Compound & Case & Theory & Remark & ¹⁷O C_Q [MHz] & Asymmetry parameter η of the electric field gradient tensor \\
\hline
amorphous InGaZnO4 of low density (5.53 g/cm³) & O atom (bonded to 2 In and 1 Zn; 2.79 Å from the defect) at interstitial H (charge -1; as H on metal; nearest metals Zn at 1.6 Å, Zn at 1.7 Å, Zn at 2.9 Å, Zn at 3.1 Å and In at 3.3 Å) & DFT-r2SCAN & such values missed their lab check; a learned potential made the glass; usually not the lowest form at this charge & 5.24 & 0.28 \\